When Mg on Sn's site in rutile SnO2 (P42/mnm) (charge -1, spin 1/2, about Cs symmetry) is calculated with HSE06, the net spin on all the Mg atoms is 0.00 electrons, the net spin on all the O atoms is 1.02 electrons and the net spin on all the Sn atoms is -0.01 electrons. When interstitial O in MgO (Fm-3m) (charge -1, spin 1/2, about D3d symmetry) is calculated with r2SCAN on HSE06 geometries (remark: this charge is never the stable one), the net spin on all the Mg atoms is -0.01 electrons and the net spin on all the O atoms is 1.01 electrons.